1. BaCa<sub>5</sub>Au<sub>6</sub> (space group P2/m): DFT (r2SCAN) worst-axis ρ<sub>0λ</sub> 13.5 ×10⁻¹⁶ Ω m²
2. V<sub>3</sub>FeCo<sub>4</sub> (space group Amm2): DFT (r2SCAN) worst-axis ρ<sub>0λ</sub> 19.0 ×10⁻¹⁶ Ω m², current spin polarization 17 %
3. Mg<sub>2</sub>Ni<sub>3</sub>Sn (space group P6<sub>3</sub>/mmc): DFT (r2SCAN) worst-axis ρ<sub>0λ</sub> 22.1 ×10⁻¹⁶ Ω m²
4. Zn<sub>2</sub>Ga<sub>5</sub>Al<sub>4</sub> (space group P-1): DFT (r2SCAN) worst-axis ρ<sub>0λ</sub> 7.48 ×10⁻¹⁶ Ω m²